{"formula": "VOF", "sg": "P4_12_12", "xc": "HSE12", "maximum local spin moment [Bohr magnetons]": 1.647}
{"formula": "MnFe2Al", "sg": "I4/mmm", "xc": "DFT (r2SCAN)", "maximum local spin moment [Bohr magnetons]": 2.663}